How well do first-principles methods describe LaS2 (P4/nmm)?

Lattice constant a: calculated: PBEsol 3.988 Å | lab: 4.147 Å (Cu2Sb type)
Lattice constant c: calculated: PBEsol 8.188 Å | lab: 8.176 Å (Cu2Sb type); 8.19 Å (tetragonal (pseudocubic))